DFT results

We ran RPBE on rescaled r2SCAN geometries on a free-standing 0.84 nm diameter [110] nanowire of Ta2Si (I4/mcm) (30 atoms per repeat, as Ta20Si10) (remark: this method missed its lab check on elements' work functions; partly reconstructed from the ideal cut) and found that its work function Φ is 3.85 eV. When the gas-phase ligand exchange TaHBr4 + BH3 → TaH2Br3 + BH2Br is calculated with ωB97X-D3(BJ), the d(Ta-Br) for the reacting bond of reactant 1 is 2.41 angstrom, the Mayer bond order of the first reactant's reacting tantalum–bromine bond is 1.21, the Hirshfeld partial charge on the Ta atom of the first reactant is 0.47 e, the B–H interatomic distance for the bond undergoing reaction in the second reactant is 1.20 angstrom, the Mayer bond index for the B-H bond that reacts in the second reactant is 0.98 and the Hirshfeld charge of the boron atom in the second reactant is 0.18 e. When atomic fluorine adsorbed on the silicon-terminated (011) surface of PtSi (a, b, c labelled so that b < a < c, 1.3 F atoms per square nanometre, lowest-energy site) is calculated with BEEF-vdW on rescaled rev-vdW-DF2 geometries (remark: the same calculation in rev-vdW-DF2 missed its lab check on pure metals), the E_ads(F) with μ_F = E(HF, g) − ½ E(H2, g), negative if exothermic is -1.82 eV. We ran harmonic transition-state theory on rev-vdW-DF2 on N2O* dissociation to NO* + N* on CH2CHCH2/Ru(0001) with 2.9 CH2CHCH2 species/nm² (slab area 1.02 × 10⁻¹⁴ cm² per cell) (remark: this method missed its lab check on clean surfaces' barriers) and found that its log10(k_f/s⁻¹) at 200 °C is 11.4, its log10(k_f/s⁻¹) at 300 °C is 11.7, its log10(k_f/s⁻¹) at 400 °C is 11.9, its log10 of the site-normalized backward rate constant in s⁻¹ at unit coverages, 300 °C is -6.4 and its log10 of the reactive uptake coefficient at 300 °C, excluding site blocking by the layer is 0.0. When the recoil ejection of Cl from the surface of clean MgO(100) after replacing O with 2 Cl at 0.7 nm⁻² (single trajectory, topmost Cl bonded to 2 Mg atoms of the slab and given 5.393 eV of kinetic energy along the outward normal, 1.41 nm² supercell, T = 0 K) is calculated with r2SCAN molecular dynamics, the peak magnitude of the restoring force acting on the Cl recoil is 1.30 eV/Å, the Cl rise at F_max is 0.79 angstrom, the polar emission angle as the Cl comes clear of the surface is 1 °, the E_kin,∥(Cl) on clearing the surface is 0.00 eV, the instantaneous kinetic energy of the substrate atoms as the Cl breaks clear is 0.13 eV and the maximum atomic displacement in the slab as the Cl atom clears the surface is 0.25 angstrom. We ran LAK on r2SCAN geometries on a Ga atom (bonded to 4 O; 3.85 Å from the defect) at an O vacancy (charge 0; the missing O was bonded to 3 Ga; nearest metals Ga at 1.3 Å, Ga at 1.8 Å, Ga at 2.9 Å, Zn at 3.4 Å and Ga at 3.5 Å) in amorphous oxide of Ga and Zn in the atomic ratio 2:1 (remark: such values missed their lab check; a learned potential made the glass; includes a lasting rearrangement of the glass) and found that its ⁷¹Ga quadrupole coupling C_Q (eQV_zz/h) is 21.3 MHz. We ran HISS on substitutional Ir on the In site (Ir_In) in bixbyite In2O3 (Ia-3, cubic) (In sublattice position coordinated by 6 O atoms, mean separation 2.18 Å, total spin magnetization 3 μB (charge state +3), 2 μB (charge state +2)) (remark: such values missed their lab check) and found that its vertical PL energy, conduction band electron captured by the defect at q = +3 is 2.19 eV. When an O atom (bonded to 3 In; 2.99 Å from the defect) at interstitial H (charge -1; as a hydroxyl; nearest metals In at 2.7 Å, In at 2.7 Å, In at 2.9 Å, In at 3.3 Å and In at 3.3 Å) in amorphous In-Zn oxide (In:Zn = 5:1) is calculated with HSE06 on r2SCAN geometries (remark: such values missed their lab check; a learned potential made the glass; metals trap two of the electrons, and in HSE06 such forms are almost never as stable as charge +1; includes a lasting rearrangement of the glass), the ¹⁷O QCC (C_Q) is 3.73 MHz. We ran r2SCAN+rVV10 with HSE06 band edges on a C interstitial (C_i) in clausthalite (PbSe) (remark: a lower state may be missing; spin-orbit coupling matters here, and is left out; a charge may not be stable; this method missed its lab check) and found that its transition level ε(4+/2+) measured from the VBM is 0.03 eV, its transition level ε(4+/2+) measured down from the CBM is 0.69 eV, its transition level ε(2+/+) measured from the VBM is 0.04 eV, its transition level ε(2+/+) measured down from the CBM is 0.68 eV, its transition level ε(+/0) measured from the VBM is 0.08 eV and its transition level ε(+/0) measured down from the CBM is 0.64 eV. We ran r²SCAN on an O atom (bonded to 2 Ga and 1 Zn; 1.76 Å from the defect) at interstitial H (charge +1; as a hydroxyl; nearest metals Ga at 2.4 Å, In at 2.5 Å, In at 2.5 Å, Zn at 2.7 Å and Ga at 2.9 Å) in amorphous In-Ga-Zn oxide (In:Ga:Zn = 1:3:2) (remark: not checked against measurements; a learned potential made the glass; without the cell's charged background, about 0.2 eV higher per unit of positive charge; with the core hole its sign may differ) and found that its initial-state contribution to the O 1s binding energy shift from the average over O atoms in the defect-free film is 0.25 eV and its ΔE_B(O 1s, initial state) with respect to the same site in the defect-free cell is 0.32 eV. We ran optB88-vdW on rev-vdW-DF2 geometries on an ordered monolayer of the carboxylic acid C13H23F3O2 (R-COOH → RCOO* + H*, R = 12,12,12-trifluorododecyl, H* on a surface anion) on bare monoclinic ZrO2(-111) substrate (packing density 4.51 molecules/nm², 2 per supercell) (remark: this kind of calculation missed its lab check; such changes were mostly too negative) and found that its ΔΦ (vacuum level shift, no band bending) is 1.46 eV. We ran ωB97M-V/SMD//B3LYP-D4 on the aqueous cleavage of the B-N bond of B(NH2)2-NHB(NH2)2 (a cluster model of boron nitride) by HF (3 further explicit waters, etchant at 1 mol/L, associative path) (remark: this method missed its lab check; in ωB97M-V/SMD it lies below a neighboring minimum, so is no barrier from that side) and found that its ΔG of TS2 vs. separated reactants (H transfer, 25 °C) is 25.6 kJ mol⁻¹ and its Gibbs energy ΔG of transition state 3 (hydrogen transfer step) with respect to infinitely separated reactants at 25 °C is 23.0 kJ mol⁻¹. When subsurface O_i at the Si-terminated C49-TiSi2(021) surface (axes a < c < b, the most weakly bound atom of an adsorbed layer of 4.9 O atoms/nm² (4 per cell), with the others left on the surface, most stable site up to 2.37 Å deep) is calculated with RPBE on rescaled rev-vdW-DF2 geometries (remark: the same calculation in rev-vdW-DF2 missed its lab check on pure metals; the real surface would probably be partly covered by its own adatoms), the energy with respect to surface-adsorbed O is 1.97 eV. When the B–Cu complex (B_Si–Cu_i) in α-quartz SiO2 (P3221, trigonal) (spin magnetic moments of 0 and 1 μB in charge states 0 and -1, respectively) is calculated with HISS (remark: one charge is never the lowest (negative U); from an extrapolated curve; such barriers missed their lab check, and real ones can be far lower), the ΔE_b for electron capture, q = 0 (classical, from potential energy curves along the configuration coordinate) is 0.35 eV and the Marcus electron-capture barrier, q = 0 is 0.34 eV. We ran DD-RSH-CAM + a hydrogenic model with r2SCAN's band mass on substitutional S on the P site (S_P) in GaAl3P4 (P-43m, cubic) (alloy with an ordered atomic arrangement) (remark: this method missed its lab check) and found that its transition level ε(+/0) measured from the VBM is 2.31 eV and its transition level ε(+/0) measured down from the CBM is 0.15 eV. We ran r2SCAN + T-matrix and Boltzmann transport on a Te substitutional (Te_Ge) in diamond-cubic Ge (Fd-3m, cubic) (1 × 10²⁰ cm⁻³ defects in the +1 charge state, 1 unpaired electron each, excluding scattering by free carriers) (remark: this method missed its lab check on dopants that give free carriers; leaves out scattering by the defect's spin or reorientation; sensitive to a small gap between the defect's levels) and found that its mean defect-induced phonon scattering rate at 0.5 THz is 0.056 ns⁻¹, its mean defect-induced phonon scattering rate at 1 THz is 1.1 ns⁻¹, its mean defect-induced phonon scattering rate at 1.5 THz is 14 ns⁻¹, its mean defect-induced phonon scattering rate at 2 THz is 74 ns⁻¹, its mean defect-induced phonon scattering rate at 3 THz is 36 ns⁻¹ and its mean defect-induced phonon scattering rate at 4 THz is 24 ns⁻¹.